DFT results

At the DD-PBE0 on HSE06 geometries level, the silicon-vacancy pair (SiGa–VAs) in zinc-blende gallium(III) arsenide (charge +1, spin 1/2, about Cs symmetry, nucleus: As with 1 Si at 2.39 Å and 3 Ga at 2.48 to 2.49 Å, 2.39 Å from the atom with the most spin, mean of 2 alike) (remark: this charge is never the stable one) shows a ⁷⁵As NQCC of 56.7 MHz and an integrated spin magnetization in the atom's Voronoi volume of 0.052 electrons.

At the DD-PBE0 on HSE06 geometries level, the arsenic-boron pair (AsSi–BC) in 4H-silicon carbide (P6_3mc, No. 186) (4H polytype, charge +1, spin 1/2, on the quasi-cubic site of C and the quasi-cubic site of Si, about C1 symmetry, nucleus: As with 3 C at 1.93 Å and 1 B at 1.94 Å, part of the defect, 1.94 Å from the atom with the most spin) (remark: probably depends on the cell's size) shows a ⁷⁵As NQCC of -104 MHz and an integrated spin magnetization in the atom's Voronoi volume of 0.000 electrons.

According to PBEsol on HSE06 geometries, the arsenic-zirconium pair (AsSi–ZrSi) in low quartz (silicon dioxide) (charge 0, spin 1/2, about C1 symmetry, nucleus: As with 4 O at 1.72 to 1.86 Å, part of the defect and with the most spin) (remark: this charge is never the stable one) has a ⁷⁵As NQCC of -94.0 MHz and an integrated spin magnetization in the atom's Voronoi volume of 0.403 electrons.

According to r²SCAN on HSE06 geometries, the arsenic-boron pair (AsN–BGa) in hexagonal gallium(III) nitride (charge +1, spin 1/2, about Cs symmetry, nucleus: As with 1 B at 2.22 Å and 3 Ga at 2.30 to 2.31 Å, part of the defect and with the most spin) has a ⁷⁵As NQCC of 212 MHz and an integrated spin magnetization in the atom's Voronoi volume of 0.341 electrons.